Simulation summary

We ran DFT (r2SCAN) on Sc4GeSe2 (space group Cmcm) and found that its bare plasma frequency ωpl is 2.26 eV, its rms Fermi velocity ⟨v_F²⟩^(1/2) is 2.48 ×10⁵ m/s, its λ × ρ0 is 26.0 ×10⁻¹⁶ Ω m², its ωp,min is 1.73 eV, its maximum plasma energy ħω_p is 2.53 eV and its electrical resistivity times electron mean free path (ρ·λ) for transport along the best axis is 21.3 ×10⁻¹⁶ Ω m². When antiperovskite La3InO (space group Pm-3m) is calculated with r2SCAN+rVV10, the bare plasma frequency ωpl is 3.78 eV, the rms Fermi velocity ⟨v_F²⟩^(1/2) is 5.30 ×10⁵ m/s and the λ × ρ0 is 18.6 ×10⁻¹⁶ Ω m². We ran DFT (r2SCAN) on AuCuF4 (space group I4/mcm) and found that its bare plasma frequency ωpl is 0.85 eV, its rms Fermi velocity ⟨v_F²⟩^(1/2) is 1.10 ×10⁵ m/s, its λ × ρ0 is 92.3 ×10⁻¹⁶ Ω m², its ωp,min is 0.62 eV, its maximum plasma energy ħω_p is 1.19 eV and its electrical resistivity times electron mean free path (ρ·λ) for transport along the best axis is 48.1 ×10⁻¹⁶ Ω m². We ran DFT (r2SCAN) on ZnPt3Pd3 (space group P6_3/m) and found that its bare plasma frequency ωpl is 3.33 eV, its rms Fermi velocity ⟨v_F²⟩^(1/2) is 2.20 ×10⁵ m/s, its λ × ρ0 is 12.1 ×10⁻¹⁶ Ω m², its ωp,min is 3.06 eV, its maximum plasma energy ħω_p is 3.82 eV and its electrical resistivity times electron mean free path (ρ·λ) for transport along the best axis is 9.17 ×10⁻¹⁶ Ω m². When Zn4PtIrGe2 (space group P-6m2) is calculated with DFT (r2SCAN), the bare plasma frequency ωpl is 4.60 eV, the rms Fermi velocity ⟨v_F²⟩^(1/2) is 8.72 ×10⁵ m/s, the λ × ρ0 is 23.8 ×10⁻¹⁶ Ω m², the ωp,min is 1.57 eV, the maximum plasma energy ħω_p is 5.52 eV and the electrical resistivity times electron mean free path (ρ·λ) for transport along the best axis is 16.9 ×10⁻¹⁶ Ω m². We ran DFT (r2SCAN) on PdCo4S8 (space group C2/m) and found that its bare plasma frequency ωpl is 1.33 eV, its rms Fermi velocity ⟨v_F²⟩^(1/2) is 2.15 ×10⁵ m/s, its λ × ρ0 is 69.9 ×10⁻¹⁶ Ω m², its ωp,min is 0.98 eV, its maximum plasma energy ħω_p is 1.58 eV and its electrical resistivity times electron mean free path (ρ·λ) for transport along the best axis is 50.0 ×10⁻¹⁶ Ω m². We ran DFT (r2SCAN) on tricopper silicide (space group P6_3/mmc) and found that its bare plasma frequency ωpl is 7.09 eV, its rms Fermi velocity ⟨v_F²⟩^(1/2) is 9.44 ×10⁵ m/s, its λ × ρ0 is 9.48 ×10⁻¹⁶ Ω m², its ωp,min is 6.83 eV, its maximum plasma energy ħω_p is 7.59 eV and its electrical resistivity times electron mean free path (ρ·λ) for transport along the best axis is 8.34 ×10⁻¹⁶ Ω m². When Ru4MgSc3 (space group R-3m) is calculated with DFT (r2SCAN), the bare plasma frequency ωpl is 4.28 eV, the rms Fermi velocity ⟨v_F²⟩^(1/2) is 3.55 ×10⁵ m/s, the λ × ρ0 is 10.9 ×10⁻¹⁶ Ω m², the ωp,min is 4.10 eV, the maximum plasma energy ħω_p is 4.37 eV and the electrical resistivity times electron mean free path (ρ·λ) for transport along the best axis is 10.6 ×10⁻¹⁶ Ω m². When Ga2CrTi6 (space group P-62m) is calculated with DFT (r2SCAN), the bare plasma frequency ωpl is 1.65 eV, the rms Fermi velocity ⟨v_F²⟩^(1/2) is 1.77 ×10⁵ m/s, the λ × ρ0 is 33.9 ×10⁻¹⁶ Ω m², the ωp,min is 1.21 eV, the maximum plasma energy ħω_p is 2.28 eV and the electrical resistivity times electron mean free path (ρ·λ) for transport along the best axis is 18.7 ×10⁻¹⁶ Ω m². When In2ScLa2 (space group C2/m) is calculated with DFT (r2SCAN), the bare plasma frequency ωpl is 1.37 eV, the rms Fermi velocity ⟨v_F²⟩^(1/2) is 1.88 ×10⁵ m/s, the λ × ρ0 is 53.3 ×10⁻¹⁶ Ω m², the ωp,min is 1.03 eV, the maximum plasma energy ħω_p is 1.69 eV and the electrical resistivity times electron mean free path (ρ·λ) for transport along the best axis is 34.6 ×10⁻¹⁶ Ω m². When Sn2Au3Sr (space group C2/m) is calculated with DFT (r2SCAN), the bare plasma frequency ωpl is 4.07 eV, the rms Fermi velocity ⟨v_F²⟩^(1/2) is 6.87 ×10⁵ m/s, the λ × ρ0 is 21.8 ×10⁻¹⁶ Ω m², the ωp,min is 3.35 eV, the maximum plasma energy ħω_p is 4.42 eV and the electrical resistivity times electron mean free path (ρ·λ) for transport along the best axis is 19.1 ×10⁻¹⁶ Ω m². When Ga2Ni9Cr (space group P4/mmm) is calculated with DFT (r2SCAN), the bare plasma frequency ωpl is 2.36 eV, the rms Fermi velocity ⟨v_F²⟩^(1/2) is 1.64 ×10⁵ m/s, the λ × ρ0 is 17.6 ×10⁻¹⁶ Ω m², the ωp,min is 1.70 eV, the maximum plasma energy ħω_p is 2.62 eV and the electrical resistivity times electron mean free path (ρ·λ) for transport along the best axis is 14.2 ×10⁻¹⁶ Ω m².